NaZrSe2 (space group R-3m), (10-17) surface
functional: r2SCAN meta-GGA
surface energy per unit area: 0.42 J/m^2

YScTe2SeS (space group P1), (011) surface
functional: r2SCAN meta-GGA
surface energy per unit area: 0.17 J/m^2

MgHf3B8 (space group P6/mmm, No. 191), (30-31)-oriented surface
functional: r2SCAN meta-GGA
surface energy per unit area: 3.07 J/m^2

GdFeCoNi3 (space group Amm2, No. 38), (013)-oriented surface
functional: r2SCAN meta-GGA
surface energy per unit area: 1.97 J/m^2

CaInSn2 (space group P4/mmm), (111) surface
functional: r2SCAN meta-GGA
surface energy per unit area: 0.48 J/m^2

Nb9Bi (space group P4/nmm, No. 129), (001)-oriented surface
functional: r2SCAN meta-GGA
surface energy per unit area: 0.14 J/m^2

CdInGaSnP4 (space group P222), (110) surface
functional: r2SCAN+rVV10
surface energy per unit area: 0.85 J/m^2

YZnGa (space group P6_3mc, No. 186), (0001)-oriented surface
functional: r2SCAN meta-GGA
surface energy per unit area: 1.43 J/m^2

GeTe4 (space group I-42d, No. 122), (312)-oriented surface
functional: r2SCAN+rVV10
remark: may be polar
surface energy per unit area: 0.33 J/m^2

Ga7BN8 (space group Cm, No. 8), (010)-oriented surface
functional: r2SCAN meta-GGA
surface energy per unit area: 2.28 J/m^2

CaZnO2 (space group P3m1), (11-20) surface
functional: r2SCAN meta-GGA
surface energy per unit area: 0.77 J/m^2

CrAlSi (space group I4mm, No. 107), (103)-oriented surface
functional: r2SCAN meta-GGA
surface energy per unit area: 1.79 J/m^2